compound, symmetry, method, result, expt.
AgCuS, Cmme, r²SCAN, ρ 5.55 g cm⁻³; formation energy with respect to competing phases 32 meV/atom; E_coh 3.40 eV/atom, "AgCuS (stromeyerite, Cmcm): density = 6.26 g/cm³ (from X-ray cell)"
Tl3AsTe3, P213, r²SCAN+rVV10, ρ 7.61 g cm⁻³; E_coh 2.75 eV/atom, -
La3PbN, Pm-3m, GGA-PBEsol, ρ 8.16 g cm⁻³; DOS at the Fermi level 0.64 per eV per atom, -
AgPbOBr, P4/nmm, r²SCAN+rVV10, ρ 6.46 g cm⁻³; formation energy with respect to competing phases 86 meV/atom; E_coh 3.43 eV/atom, -
Na2S5, R-3, r²SCAN, ρ 1.73 g cm⁻³; E_coh 2.93 eV/atom, Na2S5 (Pnma): density = 2.08 g/cm³
PtCu2Be3, R3m, r²SCAN, ρ 9.52 g cm⁻³; formation energy with respect to competing phases 76 meV/atom; E_coh 4.45 eV/atom; DOS at the Fermi level 0.33 per eV per atom, -
Li3Cu2P2, R-3m, r²SCAN, ρ 3.47 g cm⁻³; formation energy with respect to competing phases 32 meV/atom; E_coh 3.30 eV/atom; DOS at the Fermi level 0.18 per eV per atom, -
TlPbTe2F2, P21/m, r²SCAN+rVV10, ρ 7.19 g cm⁻³; formation energy with respect to competing phases 87 meV/atom; E_coh 3.34 eV/atom; DOS at the Fermi level 0.13 per eV per atom, -
SrSnF4, P4/nmm, r²SCAN+rVV10, ρ 5.10 g cm⁻³; E_coh 4.85 eV/atom, -
Li3CuO2, Ibam, r²SCAN, ρ 3.52 g cm⁻³; formation energy with respect to competing phases 20 meV/atom; E_coh 4.00 eV/atom, -
BiSbCl4, P1, r²SCAN+rVV10, ρ 4.66 g cm⁻³; formation energy with respect to competing phases 100 meV/atom; E_coh 2.72 eV/atom, -
LiSr2MnH6, R-3m, r²SCAN+rVV10, ρ 3.89 g cm⁻³; formation energy with respect to competing phases 27 meV/atom; E_coh 2.81 eV/atom, -